Within HISS, F on O's site in amorphous InGaZnO4 (at an O site originally bonded to Ga at 1.92 Å, Zn at 2.00 Å, Ga at 2.11 Å, In at 2.25 Å) (remark: a learned potential made the glass; not checked against measurements; one site in one model) is found to have a Fermi level, counted upwards from the conduction band minimum, at which the ion takes two electrons and parts into a neutral O vacancy and a distant ion (charge +1) of 0.59 eV. Cl on O's site in amorphous In-Zn oxide (In:Zn = 5:1) (mean over sites) was studied in DFT-r2SCAN (remark: a learned potential made the glass; not checked against measurements; the sites that gave a value needn't be typical; some of the neutral vacancies are shallow in r2SCAN, and may ionise in a larger cell), where its Fermi level, counted upwards from the conduction band minimum, at which the ion takes two electrons and parts into a neutral O vacancy and a distant ion (charge +1) equals 1.36 eV. Within HSE06 (relaxed in HSE06), Cl on O's site in amorphous Ga-Zn oxide (Ga:Zn = 2:1) (mean over sites) (remark: a learned potential made the glass; not checked against measurements) is found to have a Fermi level, counted upwards from the conduction band minimum, at which the ion takes two electrons and parts into a neutral O vacancy and a distant ion (charge +1) of 0.02 eV. the Cl dopant at the O site of amorphous In-Zn-O with cation ratio In:Zn = 2:1 (per-site values, averaged) was studied in HISS (remark: a learned potential made the glass; not checked against measurements; the sites that gave a value needn't be typical; some of the neutral vacancies are shallow in r2SCAN, and may ionise in a larger cell), where its Fermi level, counted upwards from the conduction band minimum, at which the ion takes two electrons and parts into a neutral O vacancy and a distant ion (charge +1) equals 0.56 eV.